{"compound": "RbLiZrF6", "space_group": "P312", "method": "PBEsol", "GH [GPa]": 11.11, "VRH Young's modulus [GPa]": 28.96, "elastic tensor component C11 [GPa]": 45.30, "elastic tensor component C12 [GPa]": 20.48, "elastic tensor component C13 [GPa]": 14.92}
{"compound": "YNiSi", "space_group": "P-6m2", "method": "SevenNet-l3i5 (machine-learned potential)", "remark": "doubtful: it relaxed to a cell whose proportions differ from the given one's by over 8%", "GH [GPa]": 34.96, "VRH Young's modulus [GPa]": 93.94, "elastic tensor component C11 [GPa]": 179.7, "elastic tensor component C12 [GPa]": 98.47, "elastic tensor component C13 [GPa]": 86.93, "elastic tensor component C33 [GPa]": 89.90}
{"compound": "SiGe", "space_group": "Pnnm", "method": "PET-OMAD-S (machine-learned potential)", "GH [GPa]": 47.07, "VRH Young's modulus [GPa]": 117.1, "isotropic Poisson ratio (VRH)": 0.244, "empirically estimated Vickers hardness [GPa]": 7.108, "longitudinal sound velocity vl (polycrystalline) [km/s]": 5.934, "polycrystalline transverse sound velocity [km/s]": 3.455}
{"compound": "Ta2SiC", "space_group": "P6_3/mmc", "method": "MACE-MPA-0 (machine-learned potential)", "GH [GPa]": 121.0, "VRH Young's modulus [GPa]": 310.5, "elastic tensor component C11 [GPa]": 374.3, "elastic tensor component C12 [GPa]": 156.5, "elastic tensor component C13 [GPa]": 185.2, "elastic tensor component C33 [GPa]": 347.5}
{"compound": "Bi2SSeTe", "space_group": "P2_1/m", "method": "rVV10", "GH [GPa]": 17.53, "VRH Young's modulus [GPa]": 44.39, "isotropic Poisson ratio (VRH)": 0.266}
{"compound": "InSbS4", "space_group": "P2/m", "method": "optPBE-vdW", "GH [GPa]": 17.44, "VRH Young's modulus [GPa]": 43.66, "isotropic Poisson ratio (VRH)": 0.252}
{"compound": "Ba2CoO3", "space_group": "Immm", "method": "rigid-ion Morse (force field)", "remark": "doubtful: it relaxed to a cell whose proportions differ from the given one's by over 8%", "GH [GPa]": 33.20, "VRH Young's modulus [GPa]": 85.60, "isotropic Poisson ratio (VRH)": 0.289, "longitudinal sound velocity vl (polycrystalline) [km/s]": 4.322, "polycrystalline transverse sound velocity [km/s]": 2.354, "Debye temperature from elastic constants [K]": 300.4}
{"compound": "GaAl4Sb5", "space_group": "Cm", "method": "PET-OMat-S+D3(BJ) (machine-learned potential)", "GH [GPa]": 28.24, "VRH Young's modulus [GPa]": 71.85, "isotropic Poisson ratio (VRH)": 0.272, "empirically estimated Vickers hardness [GPa]": 4.264, "longitudinal sound velocity vl (polycrystalline) [km/s]": 4.482, "polycrystalline transverse sound velocity [km/s]": 2.507}